First-principles data

DFT (r2SCAN) gives LiSiBO4 (space group C2221) a mass per unit volume of 2.75 g/cm^3, a decomposition energy ΔEd (compound minus competing phases) of 19 meV atom⁻¹ and a cohesive energy of 6.15 eV/atom.
DFT (r2SCAN) gives KScO2 (space group R-3m) a mass per unit volume of 3.53 g/cm^3, a decomposition energy ΔEd (compound minus competing phases) of -108 meV atom⁻¹ and a cohesive energy of 5.66 eV/atom. In experiments on it, the density is 3.46 g/cm³ (α-NaFeO2 type, powder).
DFT-PBE gives LaY3 (space group Pm-3m) a mass per unit volume of 4.99 g/cm^3, a decomposition energy ΔEd (compound minus competing phases) of 33 meV atom⁻¹, a cohesive energy of 4.17 eV/atom and a DOS at the Fermi level of 1.87 per eV per atom.
r2SCAN+rVV10 gives Gd2GeCl2 (space group P-3m1) a mass per unit volume of 5.67 g/cm^3, a decomposition energy ΔEd (compound minus competing phases) of -22 meV atom⁻¹ and a cohesive energy of 4.96 eV/atom.